## Ta5Pt3 (Cmmm)
PBEsol results
volume per atom: 16.5 A^3/atom

## hexagonal InCuGa₂O₄(112̄0) slab (P6̄m2, #187), slab thickness = 7.5 Å
PBEsol results
mean NN distance: 1.923 angstrom
film thickness (nucleus to nucleus): 6.179 angstrom
shortest nearest-neighbor distance: 1.822 angstrom

## orthorhombic Co₅PdHfGe₄ (Amm2, #38)
r2SCAN results
enthalpy of formation: -0.20 eV per atom

## Cu₂Al₅, slab model of the (101) surface, thickness ≈ 8 Å, Ni substituted for the outermost Cu
HSE06 results
density of electronic states g(E) within roughly 0.2 eV on either side of the Fermi level: 0.327 states/eV per atom